Simulation summary

Crystal & Space group & Method & Remark & Result \\
\hline
Ba1 Cr1 O6 Ru1 Sr1 & P3m1, #156 & r²SCAN & - & density ρ 6.27 g cm⁻³; energy above the lowest-energy combination of other phases 16 meV/atom; cohesive energy (E_coh) 5.46 eV/atom \\
Cu1 Ti3 & Pm-3n, #223 & r²SCAN & the magnetic order is undecided & net spin moment 0.00 μB/atom \\